Computed values

r2SCAN-D4//ωB97X-D3(BJ) predicts that the gas-phase dissociative ionization e⁻ + ReO2(OH) → ReO2⁺ + OH + 2 e⁻ (remark: not checked against measurements; a ground state's spin is unsure) has a thermochemical threshold Eth(0 K) of 14.35 eV.